DFT results

IrAs3 (space group Im-3), Sb substituting for As, 1 in 24 by PET-OMAD-S (machine-learned potential) -> substitution energy 0.36 eV
AgInZrTe<sub>3</sub> (space group P2<sub>1</sub>/m) by DFT (PBEsol) -> minimum atomic pair distance r<sub>min</sub> 2.740 Å
LaIrCoSi<sub>2</sub> (space group I-4m2), neutral Co vacancy, relative to the pure elements, supercell of 25 atoms by r2SCAN-L (remark: doubtful: it includes the strain energy of another functional's geometry) -> E<sub>f</sub> 1.51 eV
TiRh<sub>2</sub> (space group Pnma), (010) facet, film 8.2 angstroms in thickness by DFT (PBEsol) -> mean density of states in a window of roughly ±0.2 eV centred on E<sub>F</sub> 0.804 states/eV per atom
Ga<sub>3</sub>Se<sub>2</sub>S (space group P3m1), P substitutional on Se (site 4 of 4), 1-in-12 replacement by HSE06+D3(BJ) -> calculated E<sub>gap</sub> (HOMO-LUMO) 0.000 eV, max. atomic spin moment m<sub>s</sub> 0.216 Bohr magnetons
Sc<sub>6</sub>Pd<sub>5</sub>In (space group C2/m), neutral Sc vacancy (next to 1 In, 7 Pd and 6 Sc), supercell of 24 atoms by HSE06 hybrid DFT -> mean density of states in a window of roughly ±0.4 eV centred on E<sub>F</sub> 0.549 states/eV per atom
ScZrP2 (space group P4/mmm), As substituting for P (next to 2 Sc and 4 Zr), 1 in 16 by r2SCAN meta-GGA -> lattice parameter a 3.758 Å, c-axis lattice parameter 5.299 Å, mean dopant-site bond length (CN = 6) 2.714 Å, relative variation of the volume per atom 0.642 %
BaAuIn2Si (space group I4mm), (100) surface, 9.2 Å film by mBEEF (remark: doubtful: it includes the strain energy of another functional's geometry) -> surface energy 0.65 J/m2
In2GaAlTe4 (space group I-42m), neutral Ga interstitial, 32-atom cell by DFT-LDA -> calculated E<sub>gap</sub> (HOMO-LUMO) 0.000 eV
Ca<sub>4</sub>Ni (space group R-3m), Co substitutional on Ni, 1-in-7 replacement by DFT (PBEsol) -> substitution energy 0.94 eV
AlSiO3 (space group P-31m) by DFT (PBEsol) -> elastic stiffness constant C<sub>33</sub> 241.8 GPa, elastic stiffness constant C<sub>44</sub> 59.02 GPa, highest Gamma-point phonon wavenumber of the calculated cell 909.5 cm⁻¹, Poisson's ratio (Voigt–Reuss–Hill average) 0.262, longitudinal wave velocity of the polycrystalline aggregate 9.363 km/s, aggregate shear-wave velocity V<sub>S</sub> 5.317 km/s
ordered Hg<sub>0.5</sub>Zn<sub>0.5</sub>Te (space group P2), Au substitutional on Hg (site 1 of 2), 1-in-6 replacement by r2SCAN meta-GGA -> lattice parameter a 6.331 Å, b-axis length 6.254 Å, c-axis lattice parameter 9.996 Å, mean dopant-site bond length (CN = 4) 2.736 Å, relative variation of the volume per atom -1.505 %
HfW<sub>3</sub>C<sub>4</sub> (space group C2/m) by MACE-MPA-0 (machine-learned potential) -> bulk elastic modulus 279 GPa
Cu<sub>2</sub>CrSe<sub>4</sub>, freestanding sheet by HISS -> electron affinity χ 4.37 eV
USiSe (space group I4/mmm), (100) facet, film 7.7 angstroms in thickness by PET-OMat-S (machine-learned potential) -> surface energy 1.13 J/m2
HfMoGe (space group P31m), neutral Hf-on-Mo antisite, 27-atom cell by BEEF-vdW -> mean density of states in a window of roughly ±0.4 eV centred on E<sub>F</sub> 0.782 states/eV per atom
Ta<sub>2</sub>WB<sub>2</sub> (space group P4/mbm) by PET-OMat-S (machine-learned potential) -> lowest zone-center optical phonon frequency (negative if imaginary) 136.2 cm⁻¹
B-tantala (space group C2/c), (001) facet, film 10.7 angstroms in thickness by DFT (PBEsol) -> electron affinity χ 5.61 eV; vs experiment: Ta2O5 (phase not stated): electron affinity 3.2 eV
MgCd<sub>2</sub>SSe<sub>2</sub> (space group Immm) by DFT (PBEsol) -> volume per atom 20.9 Å^3/atom
SrCa<sub>3</sub>Zn (space group Cm) by r2SCAN+SOC -> mean density of states in a window of roughly ±0.4 eV centred on E<sub>F</sub> 1.036 states/eV per atom
HfZrO (space group P3m1), (11-20) facet, film 6.5 angstroms in thickness by vdW-DF2 (remark: doubtful: it includes the strain energy of another functional's geometry) -> surface energy 1.73 J/m2
Ca2MgPt4Al3 (space group P-4m2) by r2SCAN meta-GGA -> mean density of states in a window of roughly ±0.4 eV centred on E<sub>F</sub> 0.414 states/eV per atom
Rb<sub>4</sub>Sn<sub>2</sub>Te<sub>9</sub>I (space group Cm), middle pair by HSE06 hybrid DFT -> calculated widest gap in the density of states around E<sub>F</sub> 0.801 eV, calculated E<sub>gap</sub> (HOMO-LUMO) 0.801 eV
LiUN<sub>2</sub> (space group I4<sub>1</sub>/amd), (001) facet, film 11.0 angstroms in thickness by PBEsol+D3(BJ) -> mean density of states in a window of roughly ±0.2 eV centred on E<sub>F</sub> 0.997 states/eV per atom, spin polarization around the Fermi energy 96.43 %, max. atomic spin moment m<sub>s</sub> 0.870 Bohr magnetons